Calculated properties

Task: estimate the the study of a defect (r²SCAN, against HSE06's band edges) result for Li on the Zn site in ordered Cd0.5Zn0.5S (P-4m2).
Answer: formation energy of the defect with the Fermi level at mid-gap, under growth conditions that favour it 0.13 eV